formula & space group & case & method & remark & result \\
\hline
BaCoS2O8 & C2/m & - & GGA-PBEsol & - & reflectivity R(λ = 589 nm) 8.854 %; 589 nm refractive index 1.847; extinction coefficient at 589 nm 0.005; 193 nm refractive index 1.987; extinction coefficient at 193 nm 0.232 \\
Lu3AlN & Pm-3m & - & r²SCAN & - & reflectivity R(λ = 589 nm) 53.55 %; 589 nm refractive index 3.904; 193 nm refractive index 1.229; extinction coefficient at 193 nm 1.591 \\
Cu4In4Se5S3 & Imm2 & - & LDA & - & reflectivity R(λ = 589 nm) 28.19 %; 589 nm refractive index 2.905; extinction coefficient at 589 nm 0.967; 193 nm refractive index 1.950; extinction coefficient at 193 nm 1.868 \\
FeCd6 & Cmcm & - & r²SCAN & - & reflectivity R(λ = 589 nm) 68.58 %; 589 nm refractive index 3.007; extinction coefficient at 589 nm 4.714; 193 nm refractive index 0.348; extinction coefficient at 193 nm 1.624 \\
Cs2AgCuBr3Cl3 & Fmm2 & - & SG4 & - & reflectivity R(λ = 589 nm) 13.96 %; 589 nm refractive index 1.452; extinction coefficient at 589 nm 0.859; 193 nm refractive index 2.161; extinction coefficient at 193 nm 0.577 \\
TaTiNb4Ge4 & P4/m & - & r²SCAN & - & reflectivity R(λ = 589 nm) 54.27 %; 589 nm refractive index 3.048; 193 nm refractive index 2.518; extinction coefficient at 193 nm 2.472 \\
Cu3PS4 & I-42m & Ge substituting for P, 1 in 4 & r²SCAN & - & reflectivity R(λ = 589 nm) 28.16 %; 589 nm refractive index 3.082; extinction coefficient at 589 nm 0.705; 193 nm refractive index 2.285; extinction coefficient at 193 nm 1.521 \\
SrAu4In & F-43m & K atom occupying a Sr lattice site (K_{Sr}), K doping level: 25% & r²SCAN & doubtful: the k-mesh, or the interpolation on it, may be too coarse & reflectivity R(λ = 589 nm) 65.78 %; 589 nm refractive index 2.127; extinction coefficient at 589 nm 3.884 \\